| Formula | Symmetry | Case | Method | Result |
|---|---|---|---|---|
| Pd<sub>8</sub>Zn<sub>3</sub>P<sub>2</sub> | Cmmm, orthorhombic | (110) surface, slab thickness = 13.0 Å | r²SCAN | N(E) within ~0.2 eV of E<sub>F</sub> 0.286 states/eV per atom |
| LaCoBC | Cc, monoclinic | - | GGA-PBEsol | mean atomic volume 14 Å³ per atom |